Calculated properties

We ran the study of doping limits (r2SCAN+rVV10, against HSE06's band edges) on ZrSnTe4 in #36 and found that its n-type Fermi-level limit below E_C is -0.067 eV and its p-type Fermi level limit above E_v is -0.73 eV.
When Cu3VTe2Se2 in #35 is calculated with the study of doping limits (r2SCAN, against HSE06's band edges), the n-type Fermi-level limit below E_C is -0.04 eV and the p-type Fermi level limit above E_v is -0.41 eV.
When Ca3AlN3 in #14 is calculated with the study of doping limits (r2SCAN+rVV10, against HSE06's band edges), the n-type Fermi-level limit below E_C is 0.963 eV and the p-type Fermi level limit above E_v is 0.49 eV.
We ran the study of doping limits (r2SCAN+rVV10, against HSE06's band edges) on DyAgTe2 in #113 and found that its n-type Fermi-level limit below E_C is 0.54 eV and its p-type Fermi level limit above E_v is -0.15 eV.